DFT results

formula	symmetry	theory	remark	ΔHf [eV per atom]	lab value
MnSe	P63/mmc	DFT-LDA	-	-0.40	MnSe (α, Fm-3m): formation enthalpy -174.2 kJ/mol (298.15 K, weighted average of high-temperature measurements, vapour pressure and emf)
NbTaCN	Pmm2	rVV10	-	-0.71	-
ZrHfN2	Pmmn	DFT (r2SCAN)	doubtful: it includes the strain energy of another functional's geometry	-1.96	-
RuRh	P-6m2	SCAN	-	0.04	-
ordered Ga0.5Al0.5N	Pmn21	DFT (PBE)	-	-0.92	-
NiFeBa2O6	P4/mmm	DFT (PBE)	-	-1.65	-
ZnSnO2	P3m1	DFT (r2SCAN)	doubtful: it includes the strain energy of another functional's geometry	-1.22	-
Al3CuCo3Pt	P4mm	PET-OMat-S (machine-learned potential)	-	-0.49	-